Calculated properties

r2SCAN0 run on Ca2Ti3O8 (No. 12) finished: theoretical maximum gap around the Fermi energy = 5.582 eV, theoretical HOMO-LUMO gap = 5.582 eV
BEEF-vdW run on Ca3Sb2P (No. 173) finished: DOS within ~0.4 eV of EF = 0.136 states/eV per atom, largest normal-mode wavenumber at the simulation cell's Brillouin-zone center = 249.9 cm-1, mixing energy relative to CaP and CaSb in the P-62m structure = 59.21 meV atom⁻¹